Computed values

HSE06 predicts that a substitutional lithium impurity at the aluminum site (LiAl) in wurtzite aluminium nitride (net spin 3 μB at charge +1 and 2 μB at charge 0, in a metastable form at charge 0) (remark: the spin is unsure; such barriers missed their lab check, and real ones can be far lower) has a height of the crossing point above the initial-state minimum in the configuration coordinate diagram, hole capture at q = 0 of 0.01 eV and a Marcus activation energy for hole capture by the defect in charge state 0 of 0.01 eV.

r²SCAN+rVV10 predicts that HNMe2 adsorbed on hydroxylated α-Al2O3(1-102), with 4.1 terminal OH and 4.1 bridging OH per nm² (coverage 0.82 per nm², intact) (remark: not checked against measurements) has an adsorption energy, negative when adsorption is favourable of -1.64 eV.

HSE06 predicts that a substitutional bromine impurity at the oxygen site (BrO) in monoclinic hafnium dioxide (charge 0, spin 1/2, on the O site with 3 Hf at a mean 2.08 Å, about C1 symmetry, nucleus: Hf with 7 O at 2.05 to 2.26 Å, 5.48 Å from the atom with the most spin) (remark: hardly checked against measurements for such a metal; the orbital term is left out, and may be large; the isotropic part lacks core polarization) has an isotropic hyperfine coupling constant of ¹⁷⁷Hf of 11.4 MHz and an axial part (A∥ − A_iso)/2 of the ¹⁷⁷Hf hyperfine tensor of -0.27 MHz.

RPBE//r²SCAN+rVV10 gives the reaction O-H* + In(acac)3 → O-In(acac)2* + Hacac (first ligand exchange) on hydroxylated rutile-SnO₂(110) carrying 4.7 terminal OH nm⁻² and 4.7 bridging OH nm⁻² (1.29 nm² cell) (remark: r2SCAN+rVV10 missed its lab check on barriers; crowded by its periodic images; sensitive to the slab's thickness; the saddle may be that of another motion) an Ea (relative to the adsorbed state) of 0.23 eV, an ETS relative to separated reactants of 1.48 eV and a reverse barrier relative to an intermediate state of 0.29 eV.